## Cs₂GeCl₆ (Fm3̄m)
r2SCAN+rVV10, averaged at 300 K results
mean hole mass: 2.72 mₑ

## BiZnO₂Cl (P2₁/m)
r2SCAN+rVV10, averaged at 300 K results
mean hole mass: 1.73 mₑ

## Pb₂ZnSi₂O₇ (P4̄2₁m)
r2SCAN, averaged at 300 K results
mean hole mass: 4.16 mₑ